Task: estimate the r2SCAN on HSE06 geometries result for Hf on La's site next to interstitial O in hexagonal La2O3 [P-3m1] (charge 0, spin 1/2, about Cs symmetry, nucleus: La with 7 O at 2.37 to 2.71 Å, 2.56 Å from the atom with the most spin, mean of 2 alike) (remark: this charge is never the stable one; the isotropic part lacks core polarization).
Answer: isotropic ¹³⁹La hyperfine coupling a -12.0 MHz and axial ¹³⁹La hyperfine coupling b (A∥ = a + 2b) 1.22 MHz